DFT results

Task: estimate the r²SCAN-D4//ωB97X-D3(BJ) result for the gas-phase dissociation Ru(cod)(CO) → Ru(cod) + CO (cod: 1,5-cyclooctadiene) (remark: not checked against measurements).
Answer: BDE at 0 K 2.05 eV

Q: What does PBE0-D3(BJ)//ωB97X-D3(BJ) give for RhBr(CO)2 → RhBr(CO) + CO (gas phase) (remark: not checked against measurements)?
A: The BDE at 0 K is 1.96 eV.

Q: What does ωB97M-V//ωB97X-D3(BJ) give for the unimolecular decomposition of AsFCl(g) to AsCl(g) and F(g) (remark: not checked against measurements)?
A: The BDE at 0 K is 4.38 eV.

Q: What does r²SCAN-D4//ωB97X-D3(BJ) give for the gas-phase dissociation AlMe2(CH2SiMe3) → AlMe2 + CH2SiMe3 (remark: not checked against measurements)?
A: The BDE at 0 K is 3.34 eV.

Q: What does PBE0-D3(BJ)//ωB97X-D3(BJ) give for the gas-phase dissociation GeMe2(iPr) → GeMe(iPr) + CH3 (remark: not checked against measurements)?
A: The BDE at 0 K is 2.16 eV.

Task: estimate the CCSD(T)//ωB97X-D3(BJ) result for the unimolecular decomposition of IrOBr2(g) to IrBr2(g) and O(g) (remark: not checked against measurements; some of this molecule's thresholds have a large triples correction).
Answer: BDE at 0 K 4.36 eV

Q: What does PBE0-D3(BJ)//ωB97X-D3(BJ) give for the gas-phase dissociation ZnMe2(NH3) → ZnMe(NH3) + CH3 (remark: not checked against measurements)?
A: The BDE at 0 K is 3.06 eV.

Task: estimate the CCSD(T)//ωB97X-D3(BJ) result for the gas-phase dissociation Ti(NH3) → Ti + NH3 (remark: not checked against measurements; a ground state's spin is unsure).
Answer: BDE at 0 K 0.63 eV

Q: What does B2GP-PLYP-D3(BJ)//ωB97X-D3(BJ) give for the unimolecular decomposition of PdI2(g) to PdI(g) and I(g) (remark: not checked against measurements; includes a large, rough spin-orbit shift)?
A: The BDE at 0 K is 1.89 eV.

Q: What does CCSD(T)//ωB97X-D3(BJ) give for the gas-phase dissociation SbH2(vinyl) → SbH(vinyl) + H (remark: not checked against measurements)?
A: The BDE at 0 K is 2.72 eV.

Q: What does CCSD(T)//ωB97X-D3(BJ) give for the gas-phase dissociation IrMeF3 → IrF3 + CH3 (remark: not checked against measurements; a ground state's spin is unsure)?
A: The BDE at 0 K is 2.11 eV.

Task: estimate the ωB97M-V//ωB97X-D3(BJ) result for the unimolecular decomposition of SiH(OH)2(g) to Si(OH)2(g) and H(g) (remark: not checked against measurements).
Answer: BDE at 0 K 1.55 eV

Q: What does r²SCAN-D4//ωB97X-D3(BJ) give for Ga(O2CH) → Ga + O2CH (gas phase) (remark: not checked against measurements)?
A: The BDE at 0 K is 4.53 eV.

Task: estimate the CCSD(T)//ωB97X-D3(BJ) result for the unimolecular decomposition of SbF2Cl(g) to SbF2(g) and Cl(g) (remark: not checked against measurements).
Answer: BDE at 0 K 3.62 eV

Task: estimate the CCSD(T)//ωB97X-D3(BJ) result for the gas-phase dissociation CHFClI → CHFI + Cl (remark: not checked against measurements).
Answer: BDE at 0 K 3.38 eV

Q: What does CCSD(T)//ωB97X-D3(BJ) give for MoO2(OH) → MoO2 + OH (gas phase) (remark: not checked against measurements; some of this molecule's thresholds have a large triples correction)?
A: The BDE at 0 K is 4.93 eV.

Task: estimate the CCSD(T)//ωB97X-D3(BJ) result for the gas-phase dissociation Ga(OEt)2 → Ga(OEt) + OEt (remark: not checked against measurements; a structure keeps a stray imaginary mode).
Answer: BDE at 0 K 1.57 eV

Task: estimate the r²SCAN-D4//ωB97X-D3(BJ) result for the gas-phase dissociation AlMe(hfac) → Al(hfac) + CH3 (hfac: hexafluoroacetylacetonato) (remark: not checked against measurements).
Answer: BDE at 0 K 3.11 eV

Q: What does r²SCAN-D4//ωB97X-D3(BJ) give for the gas-phase dissociation SiF3(OtBu) → SiF2(OtBu) + F (remark: not checked against measurements)?
A: The BDE at 0 K is 6.88 eV.

Q: What does CCSD(T)//ωB97X-D3(BJ) give for the unimolecular decomposition of SnH3I(g) to SnH2I(g) and H(g) (remark: not checked against measurements)?
A: The BDE at 0 K is 3.10 eV.

Q: What does CCSD(T)//ωB97X-D3(BJ) give for the gas-phase dissociation SnEt → Sn + C2H5 (remark: not checked against measurements; an atom's spin-orbit lowering may be too small)?
A: The BDE at 0 K is 2.04 eV.

Task: estimate the ωB97M-V//ωB97X-D3(BJ) result for Ba(OH)2 → Ba(OH) + OH (gas phase) (remark: not checked against measurements).
Answer: BDE at 0 K 4.58 eV

Task: estimate the PBE0-D3(BJ)//ωB97X-D3(BJ) result for the gas-phase dissociation SnCl2(PMe3) → SnCl2 + PMe3 (remark: not checked against measurements).
Answer: BDE at 0 K 1.21 eV

Q: What does PBE0-D3(BJ)//ωB97X-D3(BJ) give for the gas-phase dissociation CClBr3 → CBr3 + Cl (remark: not checked against measurements)?
A: The BDE at 0 K is 2.80 eV.